Simulation summary

formula, symmetry, method, remark, result
hexagonal antiperovskite Ba3SbN, -, r2SCAN + spin-orbit coupling, "The undoped crystal's own electrons and holes change the coefficient by 10 μV/K or more up to 10¹⁸ per cm³ at 900 K, and the second set's often at heavier doping and lower temperature too. Those values hang on the gap, and on giving electrons and holes the same relaxation time. r2SCAN usually makes a gap too narrow. HSE06 gives these bands a gap of 1.30 eV", intrinsic carrier density at 600 K 1.9e+15 cm^-3; intrinsic carrier density at 900 K 1.2e+17 cm^-3
B2 RhAl, "Pm-3m, #221", HSE06 + spin-orbit coupling, -, intrinsic carrier density at 300 K 3.8e+21 cm^-3; intrinsic carrier density at 600 K 3.8e+21 cm^-3; intrinsic carrier density at 900 K 3.8e+21 cm^-3
RhB, "P63/mmc, #194", HSE06 + spin-orbit coupling, -, intrinsic carrier density at 300 K 2.7e+21 cm^-3; intrinsic carrier density at 600 K 2.7e+21 cm^-3; intrinsic carrier density at 900 K 2.7e+21 cm^-3
SmBi2O4Cl, "P4/mmm, #123", r2SCAN + spin-orbit coupling, -, intrinsic carrier density at 900 K 3.9e+15 cm^-3
ZnInPS, R3m, r2SCAN + spin-orbit coupling, -, intrinsic carrier density at 600 K 1.4e+14 cm^-3; intrinsic carrier density at 900 K 1.4e+16 cm^-3
TlAgSe, Pnma, r2SCAN + spin-orbit coupling, "The undoped crystal's own electrons and holes change the coefficient by 10 μV/K or more up to 10¹⁸ per cm³ at 600 K and up to 10¹⁹ at 900 K, and the second set's often at heavier doping and lower temperature too. Those values, of which some even have their sign reversed, hang on the gap, and on giving electrons and holes the same relaxation time. r2SCAN usually makes a gap too narrow. HSE06 gives these bands a gap of 0.99 eV", intrinsic carrier density at 600 K 4.9e+16 cm^-3; intrinsic carrier density at 900 K 1.3e+18 cm^-3
Ag6Te2Se, C2/m, HSE06 + spin-orbit coupling, -, intrinsic carrier density at 300 K 5e+17 cm^-3; intrinsic carrier density at 600 K 3.8e+18 cm^-3; intrinsic carrier density at 900 K 1e+19 cm^-3
CuAu-ordered InAlAs2, -, r2SCAN + spin-orbit coupling, -, intrinsic carrier density at 600 K 1e+14 cm^-3; intrinsic carrier density at 900 K 1.1e+16 cm^-3